{"formula": "La5Pb3P", "sg": "P6_3/mcm", "case": "r2SCAN structure", "xc": "PBEsol + Boltzmann transport with a constant mean free path", "remark": "not checked against measurements; its Fermi surface is small, so slight doping could change this greatly", "transverse orbital magnetoresistance ratio averaged over three axes for field times mean free path of 100 T nm [%]": 7.3, "transverse orbital magnetoresistance ratio averaged over three axes for field times mean free path of 1000 T nm [%]": 180, "orbital LMR at B × MFP = 100 T nm (mean of three axes) [%]": 2.7, "orbital LMR at B × MFP = 1000 T nm (mean of three axes) [%]": 32}